DFT results

N-doped Pca2₁ ZrO$_2$ with N substituting on 3.12% of the anion sublattice and compensating O vacancies on 1.56% of O sites, (111)-oriented film, +2% biaxial strain, Zr$_{32}$O$_{61}$N$_2$ supercell; DFT (r2SCAN) (remark: not checked against measurements); mean static dielectric constant at fixed strain 28.5; through-thickness static dielectric constant at fixed strain 27.9; average high-frequency dielectric constant ε$_∞$ 5.11; static dielectric constant along the long a axis at fixed strain 23.0; low-frequency dielectric constant along [010], clamped cell 30.3; clamped static relative permittivity along the polar axis c 32.1
tetragonal (P42/nmc) ZrO2 with Gd on 6.25% of the cation sites and F on 3.12% of the anion sites, stress-free, one quasi-random Zr30Gd2O62F2 cell; hybrid DFT (HSE06) (remark: the same calculation in r2SCAN+rVV10 missed its lab check); mean static dielectric constant at fixed strain 49.3; minimum principal static dielectric constant (clamped, constant strain) 19.5; intermediate principal component of the static permittivity tensor (clamped) 61.8; largest eigenvalue of the static dielectric tensor at fixed strain 66.7